First-principles data

[EAM (force field)] Cu₃Ni in C2/m, +0.75% biaxial strain in the (001) plane: energy relative to the unstrained cell = 0.751 meV/atom, mean in-plane stress, positive in tension = 1.341 GPa
[PET-MAD-S 1.6 (machine-learned potential)] NbTaO₅ in P2/m, +0.75% biaxial strain in the (001) plane: energy relative to the unstrained cell = 1.722 meV/atom, mean in-plane stress, positive in tension = 2.746 GPa